Computed values

r²SCAN+rVV10 with HSE06 band edges predicts that the 2D heterostructure GeI₂/PtSe₂ (remark: this method failed a lab check: barrier for holes) has a valence band offset (PtSe₂ relative to GeI₂) of 0.440 eV.

r²SCAN+rVV10 gives the interface between Cu(111) and ThO₂(110) (fluorite type) a vertical distance across the interface of 2.41 angstrom.

r²SCAN predicts that MgZr₃N(110) surface in Pm-3m, #221 has a vacuum work function of 3.40 eV.

r²SCAN+rVV10 gives the interface between W(110) and HfO₂(−111) (baddeleyite structure) (remark: this method failed a lab check: a work of adhesion's change between two substrates) a reversible work per unit area to separate the interface into two free surfaces of 1.93 J/m^2, a Wad (capped at 2γ_metal) of 1.93 J/m^2 and an equilibrium wetting angle θeq of 120 °.

HSE06 with spin–orbit coupling predicts that In0.875Ga0.125As/In0.5Al0.5As on InAs(001) has a conduction band offset (In₀.₅Al₀.₅As relative to In₀.₈₇₅Ga₀.₁₂₅As) of 0.625 eV, a valence band offset (In₀.₈₇₅Ga₀.₁₂₅As relative to In₀.₅Al₀.₅As) of 0.146 eV, a computed bandgap of In₀.₈₇₅Ga₀.₁₂₅As of 0.256 eV and a computed bandgap of In₀.₅Al₀.₅As of 1.03 eV.

r²SCAN+rVV10 with HSE06 band edges predicts that a film of Co₂FeAl(100) (Fm-3m) on NaCl(100) (Fm-3m) (remark: this method failed a lab check: a barrier's change between two metals on one substrate) has a φBn of 1.88 eV and a φBp of 4.81 eV.

HSE06 with spin–orbit coupling gives Cd0.25Zn0.75O/Mg0.375Zn0.625O on ZnO(0001) a conduction band offset (Mg₀.₃₇₅Zn₀.₆₂₅O relative to Cd₀.₂₅Zn₀.₇₅O) of 1.08 eV, a computed bandgap of Cd₀.₂₅Zn₀.₇₅O of 1.86 eV and a computed bandgap of Mg₀.₃₇₅Zn₀.₆₂₅O of 3.34 eV.

r²SCAN+rVV10 with HSE06 band edges gives monolayer Sb2Te3 on Ag(110) (remark: this method failed a lab check: a barrier's change between two contacts, against spectra) a φBn of -0.310 eV and a φBp of 1.04 eV.

dielectric-dependent PBE0 gives amorphous Al0.5Ta0.5O1.22N0.52 on GaN (remark: a learned potential made the glass) a computed Eg (insulator) of 4.48 eV.

r²SCAN+rVV10 with HSE06 band edges predicts that CaZrO₃(001) (Pnma) covered by SrZrO₃(001) (Pnma), lattice match 3 has a valence band offset (SrZrO₃ relative to CaZrO₃) of -0.0196 eV and a conduction band offset (SrZrO₃ relative to CaZrO₃) of -0.349 eV.

When GaAs (F-43m) is measured, the band gap is 1.43 eV (zincblende). r²SCAN predicts that GaAs has a computed Eg (direct) of 0.96 eV.

HSE06 with spin–orbit coupling gives the InGaAs (In content 68.75%)/InAlAs (In content 68.75%) interface, (001) orientation, at the in-plane lattice constant of In₀.₆₂₅Al₀.₃₇₅As a conduction band offset (In₀.₆₈₇₅Al₀.₃₁₂₅As relative to In₀.₆₈₇₅Ga₀.₃₁₂₅As) of 0.377 eV, a valence band offset (In₀.₆₈₇₅Ga₀.₃₁₂₅As relative to In₀.₆₈₇₅Al₀.₃₁₂₅As) of 0.149 eV, a computed bandgap of In₀.₆₈₇₅Ga₀.₃₁₂₅As of 0.464 eV and a computed bandgap of In₀.₆₈₇₅Al₀.₃₁₂₅As of 0.990 eV.